Formula, Functional, Remark, Reaction energy (each species adsorbed separately) [eV]
the reaction CH3C(C)CHC(CH3)CHO* → CH3C(C)CHC(CH3)CO* + H* on Ru(0001), RPBE//rev-vdW-DF2, not checked against measurements, -0.70